First-principles data

| Compound | Symmetry | Case | Theory | Remark | Top optical phonon [cm-1] |
|---|---|---|---|---|---|
| Ti2NiAg | P4mm | - | DFT-r2SCAN | without LO-TO splitting | 309 |
| KTlI2 | R3m | uniaxial [11-20] strain of +4.5%, laterally clamped | PET-OMat-S (machine-learned potential) | without LO-TO splitting | 92 |
| PbTe2 | I4/mcm | - | SevenNet-0 (machine-learned potential) | without LO-TO splitting | 169 |
| Na2Al2STeSe2 | C2 | - | PET-MAD-S 1.6 (machine-learned potential) | without LO-TO splitting | 432 |
| In4GaP3Sb2 | R3m | (11-20) plane strained biaxially by -0.8% | DFT-PBEsol | without LO-TO splitting | 317 |
| ilmenite-type NaNbO3 | - | (0001) plane strained biaxially by +1% | DFT-r2SCAN | without LO-TO splitting | 785 |
| MgGeP2 | I-42d | - | PBEsol+D3(BJ) | without LO-TO splitting | 396 |
| Sr2AuBi | Fm-3m | - | DFT-r2SCAN | without LO-TO splitting | 116 |
| NbCu3 | I4/mmm | - | PET-OMAD-S (machine-learned potential) | without LO-TO splitting | 235 |
| Fe3Al2Pb | P-6m2 | - | DFT-HSE06 | without LO-TO splitting | 345 |
| Zr3Sc3Ru2Pd4 | I4/mmm | (110) plane strained biaxially by +1.6% | SevenNet-l3i5 (machine-learned potential) | without LO-TO splitting | 230 |
| Ca2MgTe3 | P-3m1 | - | DFT (LDA) | without LO-TO splitting | 255 |
| InGaBP3 | P63mc | (0001) plane strained biaxially by -1% | PET-OMAD-S (machine-learned potential) | without LO-TO splitting | 686 |
| BeCdZn2S4 | I-42m | - | DFT-HSE06 | without LO-TO splitting | 526 |
| NaLa2TaO6 | P21/c | (010) in-plane biaxial strain of -2.4%, no out-of-plane cell relaxation | DFT-r2SCAN | without LO-TO splitting | 761 |
| Cu6In2N | Fm-3m | - | DFT-HSE06 | without LO-TO splitting | 397 |